Calculated properties

PET-OMat-S (machine-learned potential) gives Sc2Co3In [P63/mmc] (remark: doubtful: it relaxed to a cell whose proportions differ from the given one's by over 8%) a Hill shear modulus of 28.86 GPa, a Young's modulus (Voigt–Reuss–Hill average) of 79.79 GPa, an elastic constant C11 of 173.9 GPa, an elastic constant C12 of 70.60 GPa, an elastic constant C13 of 86.96 GPa and an elastic constant C33 of 182.7 GPa.
PET-OMAD-S (machine-learned potential) predicts that Ga4AlAs2Sb3 [Imm2] has a Hill shear modulus of 31.07 GPa, a Young's modulus (Voigt–Reuss–Hill average) of 78.37 GPa, an isotropic Poisson ratio (VRH) of 0.261, an empirically estimated Vickers hardness of 4.692 GPa, a speed of sound (longitudinal, polycrystalline) of 4.294 km/s and an aggregate shear-wave velocity V_S of 2.441 km/s.